Calculated properties

## Au3SnP7 (space group P2_1/m, #11), free carriers (electrons)
r2SCAN+SOC results
remark: The undoped crystal's own electrons and holes change the coefficient by 10 μV/K or more up to 10¹⁸ per cm³ at 300 K, up to 10¹⁹ at 600 K and up to 10²⁰ at 900 K, and the second set's often at heavier doping and lower temperature too. Those values hang on the gap, and on giving electrons and holes the same relaxation time. r2SCAN usually makes a gap too narrow. HSE06 gives these bands a gap of 0.47 eV
Seebeck coefficient at 300 K and a carrier concentration of 1e+18 cm⁻³: -168 μV K⁻¹
Seebeck coefficient at 300 K and a carrier concentration of 1e+19 cm⁻³: -214 μV K⁻¹
Seebeck coefficient at 300 K and a carrier concentration of 1e+20 cm⁻³: -66 μV K⁻¹
Seebeck coefficient at 300 K and a carrier concentration of 1e+21 cm⁻³: -35 μV K⁻¹